First-principles data

At the r2SCAN meta-GGA level, Al5Ga3Sb8 (Cm) shows an average volume per atom of 29.3 A^3/atom.
At the DFT-LDA level, Mn3Pt (P63/mmc) shows an enthalpy of formation of -0.25 eV/atom.
According to SevenNet-0 (machine-learned potential), F6Pb2Sr (P-3m1) has a bulk modulus B of 61 GPa.
According to DFT (PBE), O7Sc2SiTi (Cm) (remark: doubtful) has a directional harmonic mean hole mass ⟨1/mh*⟩⁻¹ of 5.335 m0.